compound & system & method & remark & 0 K thermochemical limit for the reaction [eV] \\
\hline
the gas-phase dissociative ionization e⁻ + ReBr5 → ReBr4⁺ + Br + 2 e⁻ & - & PBE0-D3(BJ)//ωB97X-D3(BJ) & not checked against measurements & 9.88 \\
the gas-phase dissociative electron attachment e⁻ + CF3COF → CF2CFO + F⁻ & parent molecule: trifluoroacetyl fluoride & B2GP-PLYP-D3(BJ)//ωB97X-D3(BJ) & not checked against measurements & 1.53 \\